First-principles data

DFT-r2SCAN gives NaBaZnSb (space group F-43m, no. 216) a mean atomic volume of 31.6 Å3/atom.